DFT results

## YScO₃(100)/trigonal Si₃N₄(101̄0) interface, lattice match 2
r2SCAN+rVV10 with HSE06 band edges results
valence offset (film less substrate): -1.79 eV
conduction offset (film less substrate): -1.63 eV

## Ni(100) on a Te(101̄0) substrate
r2SCAN+rVV10 results
shortest distance across: 2.42 Å
interface dipole: 0.582 eV

## Er₂MgSi₂(110) surface (P4/mbm)
r2SCAN results
surface energy: 1.53 J/m2

## Na(110) deposited on N-terminated ε-Fe2N-structured Ta₂N(1̄21̄1)
r2SCAN+rVV10 results
work of separation: 1.07 J/m²
work of adhesion (at most twice the metal's surface energy): 0.526 J/m²
contact angle: 0 degrees
spacing: 1.73 Å

## TlErS₂(0001) on an AgInTe₂(001) substrate
r2SCAN+rVV10 results
work of separation: 0.337 J/m²
shortest distance across: 3.09 Å
interface dipole: -0.659 eV

## Fm-3m Au(111) on R-3m RbLuO2(0001)
r2SCAN+rVV10 with HSE06 band edges results
remark: this method failed a lab check: a barrier's change between two metals on one substrate
electron barrier: 4.44 eV
hole barrier: 0.734 eV

## Cd₂SeTe(001)/V interface
r2SCAN results
interface energy: 0.167 J/m²

## Sn(101) on a trigonal La₂O₃(0001) substrate
r2SCAN+rVV10 results
shortest distance across: 2.25 Å
interface dipole: 1.10 eV

## LuN(100)/Al₅C₃N(0001) interface
r2SCAN+rVV10 with HSE06 band edges results
valence offset (film less substrate): -0.00235 eV
conduction offset (film less substrate): -1.24 eV

## HfMoN (P4/nmm)
r2SCAN results
magnetic moment: 0.00 μB/atom

## MoP(101̄1) on a rhombohedral LaAlO₃(112̄0) substrate
r2SCAN+rVV10 results
remark: this method failed a lab check: work of separation
work of separation: 1.64 J/m²

## Pm-3n Nb3Au(111) on I41/amd TbVO4(100)
r2SCAN+rVV10 with HSE06 band edges results
remark: this method failed a lab check: a barrier's change between two metals on one substrate; 4f levels left out
electron barrier: 0.403 eV
hole barrier: 4.05 eV